Computed values

[GGA-PBE] Cd5S3Se2 [Cm, monoclinic], point defect Bi_Se (site 2 of 2), doped with 25% bismuth: a = 14.32 Å, unit-cell edge length b = 4.208 Å, lattice parameter c = 10.64 Å, mean dopant–neighbour distance over the 4 closest atoms = 2.863 Å, volume change per atom = 2.677 %
[GGA-PBE] Nb2TiC3 [P-3m1, trigonal], point defect N_C (next to 6 Nb), doped with 3.7% nitrogen: a = 3.138 Å, lattice parameter c = 7.667 Å, mean dopant–neighbour distance over the 6 closest atoms = 2.263 Å, volume change per atom = -0.147 %
[GGA-PBE] In4Sb3P [P-43m, cubic], point defect Zn_In, 1 out of 16: a = 6.429 Å, mean dopant–neighbour distance over the 4 closest atoms = 2.625 Å, volume change per atom = -1.696 %
[GGA-PBE] NbW2Si6 [C2/m, monoclinic]: a = 12.16 Å, unit-cell edge length b = 4.587 Å, lattice parameter c = 4.602 Å, D_calc = 8.293 g cm⁻³, mean nearest-neighbour distance = 2.643 Å, β (conventional cell) = 101.1 deg